First-principles data

- rutile GeO2 (P42/mnm) with Ta on 2.08% of the Ge sites (7.5×10²⁰ cm⁻³), periodic array of neutral dopants, at the undoped r2SCAN lattice, site symmetry mmm: r²SCAN (remark: not checked against measurements) mean nearest-neighbor distance of Ta 1.991 Å, shortest nearest-neighbor distance of Ta 1.983 Å, longest nearest-neighbor distance of Ta 1.995 Å, displacement of Ta from the lattice site 0.00 Å, magnetic moment per dopant 0.85 μB, mean nearest-neighbor distance of the replaced atom in the undoped host 1.888 Å